DFT results

We ran PBEsol on HSE06 geometries on the zirconium-scandium pair (ZrAl–ScAl) in AlN (aluminum nitride) (charge 0, spin 1/2, about C1 symmetry, nucleus: Sc with 4 N at 2.05 to 2.10 Å, part of the defect, 3.02 Å from the atom with the most spin) (remark: transition-metal guests' couplings missed their lab check; the orbital term is left out, and may be large) and found that its isotropic component of the ⁴⁵Sc hyperfine interaction is 11.6 MHz and its ⁴⁵Sc dipolar hyperfine coupling constant T (A_∥ = a_iso + 2T) is 27.6 MHz.